ScAl₇N₈ (space group Cm, monoclinic), phosphorus in an interstitial position (Pᵢ), alloy with ordered site occupancies by hybrid DFT (HSE06) (remark: a lower state may be missing; the guest may have taken a host atom's site; not converged with the cell's size; a charge may not be stable; the host's gap may be too narrow; this method missed its lab check) => E_c − ε(-/3-) 0.23 eV
cubic Sc2O3 (space group Ia-3), Mg migration by the vacancy mechanism, path: the lowest for long-range travel, on Sc's site, paired with a vacancy of Sc, charge -4 by DFT (r2SCAN) (remark: the pair may not be bound; not checked against measurements) => migration barrier 2.41 eV
β-Si₃N₄, pair made of silicon-site boron and a nitrogen-site vacancy (B(Si)–V(N)), N site surrounded by 3 Si atoms averaging 1.73 Å away, m_tot(q = +2) = 0 μB, m_tot(q = +1) = 1 μB by HISS (remark: one charge is never the lowest (negative U)) => generalized coordinate change ΔQ, charge states +2/+1 3.94 amu^½ Å, largest atomic displacement between the +2 and +1 charge states 0.50 Å
pre-reaction complex of the gas-phase protolysis WO(OH)₃F + H₂O → WO(OH)₄ + HF, total electron spin 0 by ωB97X-D3(BJ) => W-F bond length (bond that breaks during the reaction) 1.92 Å, W-F Mayer bond order (bond broken by the reaction) 0.89, H-O bond length (bond that breaks during the reaction) 0.97 Å, H-O Mayer bond order (bond broken by the reaction) 0.96, d(W–O) for the bond formed by the reaction 2.44 Å, MBO(W–O) for the bond formed during the reaction 0.27
gaseous AlCl2(NiPr2), name: dichloro(diisopropylamido)aluminium by binary-encounter-Bethe (BEB) theory on G0W0 levels//ωB97X-D3(BJ) (remark: not checked against measurements) => electron ionization (EI) cross-section peak energy 71 eV
fluorinated wurtzite ZnO(10-10) with 11.9 F per nm², C atom (in C2H6In; bonded to 3 H and In; C-In 2.13 Å) of reacted InMe3 (split into C2H6In (on F and O) and CH3 (on Zn)), adsorbed at a surface density of 0.75 × 10¹⁴ per cm² by HSE06 ΔSCF on r2SCAN+rVV10 geometries (remark: its lab check passed, but had no case like this; the surface is metastable, as it has a lower form; other products may be lower) => E_B(C 1s) (adsorbate-free surface E_vac = 0, calibrated to one experimental line) 290.05 eV
gaseous Sb(NEtMe)2(OH), name: bis(ethylmethylamido)(hydroxo)antimony by binary-encounter-Bethe (BEB) theory on G0W0 levels//ωB97X-D3(BJ) (remark: not checked against measurements) => electron ionization (EI) cross-section peak energy 73 eV
Mo₂C (space group Pbcn, orthorhombic), ζ-Fe₂N-type (a < c < b), shear on the (100) plane in the [001] direction, all other stress components relaxed by DFT (PBEsol) (remark: the same calculation in r2SCAN missed its lab check) => theoretical shear strength at the first true-stress peak 22.5 GPa
WC (space group P-6m2, hexagonal), P bound to the W vacancy, P adjacent to 3 C and 1 W, including the cost of creating the vacancy, PH₃ as P source with H₂ as by-product, elemental reservoir for the removed W by DFT (r2SCAN) (remark: not checked against measurements) => dissolution energy neglecting zero-point vibrations 5.71 eV, E_sol (with ZPE) 5.52 eV
α-cristobalite SiO₂(101) with a single-silanol density of 4.9 nm⁻², reaction O-Si(OEt)3* + NH2 → O-Si(OEt)2(OCHMe)* + NH3 (hydrogen abstraction by a radical; following O-H* + Si(OEt)4 → O-Si(OEt)3* + EtOH; the grafted Si is bonded to one O of the surface), calculated in a cell of 1.63 square nanometers by RPBE//r2SCAN+rVV10 (remark: not checked against measurements; no other adsorption site was searched) => energy change on reactant adsorption (adsorbed minus separated) -0.16 eV
an extra N atom in amorphous Ta4N, in one cell, at the highest saddle of the easiest endless path, with nearby atoms Ta 1.98, Ta 1.99, Ta 2.04, Ta 2.08 Å away, without zero-point energy by PBEsol on rescaled r2SCAN geometries (remark: not checked against measurements; exchange with the host's own atoms wasn't searched, and may be easier; for H in metallic glasses such barriers are mostly above the measured ones; a learned potential made the glass) => permeation activation energy E_P per atom with respect to N₂ gas -0.37 eV, activation energy for diffusion 2.52 eV
a Ga vacancy with added 3 H near the interface of Al2SiO5 on GaN(0001), 3.5 Å into the GaN from interface 1, the Ga face, (0001), of GaN against Al2SiO5 by DFT (r2SCAN) (remark: one site in one model; not checked against measurements) => E_B (positive = exothermic binding) from 3 atomic H, same charge 0 on both sides of the reaction 14.00 eV, dissociation energy into 3 free H atoms, Fermi level at the CBM of GaN 11.28 eV
Si(100)-(2×1), with one NH2 and one H on each dimer, and every NH2 on the same side of the row, band of the Si-N stretch of NH2 bonded to Si (2 modes per cell) at the reacting site before the step N-H* + Hf(NEtMe)4 → N-Hf(NEtMe)3* + HNEtMe, 1.2 nm² cell by DFT (PBEsol) => harmonic vibrational frequency (intensity-weighted average) 794 1/cm
amorphous In-Ga oxide (In:Ga = 1:5), Ga atom (bonded to 4 O and 1 H; to 5 O without the defect; 1.88 Å from the defect) at an O vacancy holding one H (charge +1; as H on metal; the missing O was bonded to 4 Ga; nearest metals Ga at 1.9 Å, Ga at 2.1 Å, Ga at 2.5 Å, Ga at 2.7 Å and Ga at 3.0 Å) by HSE06 on r2SCAN geometries (remark: such values missed their lab check; a learned potential made the glass; the structure isn't a minimum in HSE06; includes a lasting rearrangement of the glass; the sign means little, as η is near 1) => C_Q (e²qQ/h) of ⁷¹Ga 11.0 MHz
elementary step MoOCl₄* → MoCl₄* + O* on the Si termination of tetragonal MoSi₂(112) at 5.6 nm⁻² I precoverage, 1.24 nm² of surface per periodic cell by r2SCAN+rVV10//rev-vdW-DF2 (remark: the same calculation in rev-vdW-DF2 missed its lab check on clean surfaces' barriers; the surface itself rearranges; the layer rearranges into a higher form than its reference, and a lower one may exist; the barrier may be too high, as the path starts above the reactants' lowest state; the search may have missed a lower arrangement of the layer) => E_TS − E_IS, with the adsorbed reactant as initial state 1.82 eV
zinc-blende ZnS(110) slab bearing two intact H₂S, one SH and one H for every three surface Zn atoms, band of the Mo-Cl stretch of Cl bonded to Mo (mixed with the skeletal bend at Mo bonded to Cl, two O and S; one mode per cell) at the reacting site after the step S-H* + MoO2Cl2 → S-MoO2Cl* + HCl, cell covering 1.2 square nanometres by r2SCAN+rVV10 (remark: the product may have lower forms) => harmonic vibrational wavenumber ν̃ 424 1/cm, harmonic vibrational frequency upon H-to-D isotopic substitution 425 1/cm
amorphous oxide with a metal composition of In:Ga:Zn = 5:1:6, O atom (bonded to 1 In, 1 Ga and 2 Zn; 3.65 Å from the defect) at interstitial H (charge +1; as a hydroxyl; nearest metals Zn at 2.4 Å, Zn at 2.4 Å, In at 2.6 Å, Ga at 2.7 Å and In at 2.9 Å) by HSE06 on r2SCAN geometries (remark: such values missed their lab check; a learned potential made the glass) => ¹⁷O QCC (C_Q) -3.38 MHz
short-circuited CoSi₂(001)/Hf₀.₅Zr₀.₅O₂(001)/CoSi₂(001) capacitor with a ferroelectric Pca2_1 film and Si-terminated electrodes, 8 cation planes thick, ordered alloy, fluorite-type CoSi2 strained to fit the film, abrupt single-domain model, polarization counted from cubic fluorite, with 1/2 H added for each outermost cation at its top interface, at the bottom electrode by r2SCAN+rVV10 (remark: this method missed its lab check; the electrode is strained by up to 5.1%; includes any change in the interface's bonding) => n-type SBH difference between polarization states (away from minus toward the electrode) -0.06 eV, effective screening length -0.005 Å
amorphous In-Zn oxide (In:Zn = 1:2), O atom (bonded to 1 In and 3 Zn at 1.94 to 2.24 Å), defect-free, quenched sample 6 by HSE06 on r2SCAN geometries (remark: such values missed their lab check; a learned potential made the glass) => ¹⁷O QCC (C_Q) 3.92 MHz
hydroxylated m-HfO₂(-111) surface (OH coverage: 2.3 nm⁻² terminal, 2.3 nm⁻² bridging), band of the wag of H bonded to Hf and Si (mixed with the bend of SiH bonded to Hf and two O; bend of OH bonded to two Hf; the higher in wavenumber of 2 such; one mode per cell) at the reacting site after the step O-H* + SiH3(NSi2H6) → O-SiH3* + disilazane, cell covering 1.3 square nanometres by rev-vdW-DF2 (remark: such values missed their lab check in r2SCAN+rVV10; the product may have lower forms) => harmonic vibrational wavenumber ν̃ 885 1/cm
clean Pd(111) surface, surface Pd atom (bonded to H and 9 Pd; 0.1 Å above the adsorbate-free surface's top heavy atom; one of 2 alike) beside reacted SiH2I2 (split into SiH (on Pd), H (on Pd) and 2 × I (on Pd)), adsorbed at a surface density of 0.95 × 10¹⁴ per cm² by r2SCAN on r2SCAN+rVV10 geometries (remark: other products may be lower) => ground-state Bader charge of Pd 0.01 e, QTAIM charge of Pd in the presence of the core hole, including the hole's charge 0.21 e, range (max − min) of Pd 3d5/2 shifts over like atoms in the initial-state approximation 0.08 eV
4H-SiC (space group P6₃mc, hexagonal), pair made of silicon-site beryllium and silicon-site beryllium (Be(Si)–Be(Si)), 4H polytype, charge -1, spin 1/2, on the hexagonal site of Si and the hexagonal site of Si, about C1 symmetry, nucleus: C with 3 Si at 1.86 to 1.87 Å, with the most spin by r2SCAN on HSE06 geometries => net spin within the atom's Voronoi cell 0.478 electrons
H at an interstitial site in amorphous Sn-Zn oxide (Sn:Zn = 2:1 at. ratio) by DD-PBE0 (remark: a learned potential made the glass; leaves out levels buried in the valence band) => site-to-site standard deviation of the filled Kohn-Sham H level, q = -1 0.13 eV
W(110)-(2×1) with 0.5 ML of O in threefold hollow sites, Hf atom (in Cl3Hf; bonded to 3 Cl, and to 2 O of the surface) of reacted HfCl4 (split into Cl3Hf (on O and W) and Cl (on W)), adsorbed at a surface density of 0.88 × 10¹⁴ per cm² by PBEsol ΔSCF on r2SCAN+rVV10 geometries (remark: not checked against measurements; other products may be lower; less sure for a transition metal in a compound) => XPS chemical shift of Hf 4f7/2 vs. Hf bonded to 4 Cl in HfCl₄(g) (adsorbate-free surface work function added) -2.50 eV
substitutional Bi on the Ta site in amorphous Ru₃₇Ta₃₇N₂₆, sample mean, one value per site by DFT (r2SCAN) (remark: not checked against measurements; a learned potential made the glass; only 2 sites gave a value; sites were chosen for an easy hop of the host's atom) => E_m (hop into adjacent Ta vacancy) 0.77 eV
initially bare Cu(111), then modified (added O: 4.6 per nm²), recoil ejection of CuO from the surface, kick along the outward normal to the group CuO as a whole with ligands that it shared with its neighbours, which has 9 Cu-Cu and 2 O-Cu bonds to the surface and whose Cu lies 1.10 Å below the highest atom, 0.66 nm² cell at 0 K, one trajectory after a recoil of 7.869 eV by r2SCAN molecular dynamics => maximum magnitude of the restoring force acting on the outgoing CuO 3.64 eV/Å, CuO height relative to its initial position at maximum force 1.55 Å, angle of departure from the surface normal as the recoiling CuO comes clear 51 deg, translational kinetic energy of CuO parallel to the surface at the moment of escape 0.22 eV, ro-vibrational KE of CuO upon detachment from the surface 0.64 eV, E_k(slab) when the CuO gets clear of the surface 0.49 eV
splitting of CHCCHCHC* into CCHCHC* and CH* on the Ni₂Al₃(10-11) surface with aluminum as the outermost layer by RPBE//rev-vdW-DF2 (remark: not checked against measurements) => ΔE of reaction with adsorbates at infinite separation -0.60 eV
SnO₂ with an amorphous structure, one Ne atom, at one cell's bottleneck, in a ring of 6 Sn and 6 O atoms, centred 1.53 Å from the nearest atom of the undisturbed glass, closest contact Ne to O 2.14 Å by rev-vdW-DF2 on r2SCAN+rVV10 geometries (remark: not checked against measurements; a learned potential made the glass; bonds of the glass change) => permeation barrier (highest point on the lowest-barrier path through the glass, relative to the free gas) 2.57 eV, diffusion barrier (highest point on the lowest-barrier path through the glass, relative to the lowest-energy site) 2.59 eV
amorphous oxide with a metal composition of In:Ga:Zn = 1:2:1, O atom (bonded to 3 Ga; 2.48 Å from the defect) at an O vacancy holding one H (charge +1; as H on metal; the missing O was bonded to 1 In, 1 Ga and 1 Zn; nearest metals Ga at 1.8 Å, Zn at 2.3 Å, In at 2.6 Å, Ga at 3.2 Å and Zn at 3.3 Å) by LAK on r2SCAN geometries (remark: such values missed their lab check; a learned potential made the glass) => ¹⁷O QCC (C_Q) 5.24 MHz
CH₃C(CH₂)CH₃ adsorbed on the Ni(111) surface by r2SCAN+rVV10//rev-vdW-DF2 (remark: the same calculation in rev-vdW-DF2 missed its lab check) => adsorption energy E_ads (negative = bound) -1.34 eV, formation energy referenced to gas-phase CH₄ and H₂ 2.36 eV
amorphous In-Zn-O with In:Zn = 2:1, O atom (bonded to 2 In and 1 Zn; 1.74 Å from the defect) at interstitial H (charge +1; as a hydroxyl; nearest metals Zn at 2.3 Å, In at 2.6 Å, In at 2.7 Å, In at 2.8 Å and In at 3.0 Å) by DFT (r2SCAN) (remark: not checked against measurements; a learned potential made the glass; without the cell's charged background, about 0.2 eV higher per unit of positive charge; with the core hole its sign may differ) => initial-state contribution to the O 1s binding energy shift from the average over O atoms in the defect-free film -0.32 eV, initial-state contribution to the O 1s binding energy shift, referenced to the same atom with no defect present 0.37 eV
bare β-Ga2O3(010), ordered monolayer of the thiol C4H10S (R-SH → RS* + H*, R = butyl, H* on a surface anion), 4.37 molecules per nm², 3 per cell by optB88-vdW on rev-vdW-DF2 geometries (remark: not checked against measurements; the uncoated surface has a lower, rebuilt form) => ΔE_rxn per molecule (vs uncoated surface + gas, negative if favourable) -2.37 eV